{"formula": "a-In–Ga–Zn–O with cation ratio In:Ga:Zn = 4:1:1", "case": "O atom (bonded to 3 In and 1 Zn; 3.91 Å from the defect) at interstitial H (charge -1; as a hydroxyl; nearest metals Zn at 2.5 Å, In at 2.8 Å, In at 2.8 Å, Ga at 3.0 Å and Ga at 3.1 Å)", "xc": "r2SCAN meta-GGA", "remark": "such values missed their lab check; a learned potential made the glass; it may ionize in a larger cell; metals trap two of the electrons, and in HSE06 such forms are almost never as stable as charge +1", "¹⁷O QCC (C_Q) [MHz]": -2.16, "asymmetry parameter of the nuclear quadrupole interaction": 0.58}
{"formula": "a-In–Ga–Zn–O with cation ratio In:Ga:Zn = 2:2:1", "case": "O atom (bonded to 1 In, 2 Ga and 1 Zn at 1.92 to 2.48 Å), non-defective cell, melt-quench realization 7", "xc": "HSE06 on r2SCAN geometries", "remark": "such values missed their lab check; a learned potential made the glass", "¹⁷O QCC (C_Q) [MHz]": -2.48}
{"formula": "a-In–Ga–Zn–O with cation ratio In:Ga:Zn = 5:1:6", "case": "O atom (bonded to 1 In and 3 Zn at 1.96 to 2.15 Å), non-defective cell, melt-quench realization 1", "xc": "r2SCAN meta-GGA", "remark": "such values missed their lab check; a learned potential made the glass", "¹⁷O QCC (C_Q) [MHz]": 3.27, "asymmetry parameter of the nuclear quadrupole interaction": 0.72}
{"formula": "amorphous InGaZnO4", "case": "O atom (bonded to 1 In, 2 Ga and 1 Zn; 2.92 Å from the defect) at an O vacancy holding two H (charge 0; as two H on metals; the missing O was bonded to 1 In, 1 Ga and 1 Zn; nearest metals Ga at 1.9 Å, Zn at 2.3 Å, In at 2.5 Å, Ga at 2.8 Å and Ga at 3.1 Å)", "xc": "r2SCAN meta-GGA", "remark": "such values missed their lab check; a learned potential made the glass; includes a lasting rearrangement of the glass; the sign means little, as η is near 1", "¹⁷O QCC (C_Q) [MHz]": 3.36, "asymmetry parameter of the nuclear quadrupole interaction": 0.90}
{"formula": "a-In–Ga–Zn–O with cation ratio In:Ga:Zn = 1:1:4", "case": "O atom (bonded to 4 Zn; 2.66 Å from the defect) at interstitial H (charge -1; as H on metal; nearest metals Zn at 1.7 Å, Zn at 1.8 Å, Zn at 2.2 Å, Zn at 2.7 Å and Zn at 2.9 Å)", "xc": "LAK on r2SCAN geometries", "remark": "such values missed their lab check; a learned potential made the glass; usually not the lowest form at this charge", "¹⁷O QCC (C_Q) [MHz]": 0.65}
{"formula": "non-crystalline In-Ga oxide of metal composition In:Ga = 1:1", "case": "O atom (bonded to 1 In and 2 Ga; 3.21 Å from the defect) at an O vacancy (charge +2; the missing O was bonded to 2 In and 1 Ga; nearest metals In at 2.1 Å, In at 2.7 Å, Ga at 3.0 Å, Ga at 3.1 Å and Ga at 3.2 Å)", "xc": "LAK on r2SCAN geometries", "remark": "such values missed their lab check; a learned potential made the glass; includes a lasting rearrangement of the glass", "¹⁷O QCC (C_Q) [MHz]": 4.47}
{"formula": "a-In–Ga–Zn–O with cation ratio In:Ga:Zn = 1:3:6", "case": "O atom (bonded to 2 Ga and 2 Zn; 3.84 Å from the defect) at interstitial H (charge +1; as a hydroxyl; nearest metals Zn at 2.4 Å, Zn at 2.5 Å, Zn at 2.5 Å, Zn at 2.6 Å and Ga at 2.8 Å)", "xc": "HSE06 on r2SCAN geometries", "remark": "such values missed their lab check; a learned potential made the glass", "¹⁷O QCC (C_Q) [MHz]": -2.42}
{"formula": "amorphous In-Ga-Zn oxide (In:Ga:Zn = 1:2:1)", "case": "O atom (bonded to 2 Ga and 1 Zn; 2.94 Å from the defect) at an O vacancy (charge 0; the missing O was bonded to 3 Ga; nearest metals Ga at 1.5 Å, Ga at 1.7 Å, Ga at 2.6 Å, Ga at 3.4 Å and Zn at 3.4 Å)", "xc": "LAK on r2SCAN geometries", "remark": "such values missed their lab check; a learned potential made the glass", "¹⁷O QCC (C_Q) [MHz]": 5.33}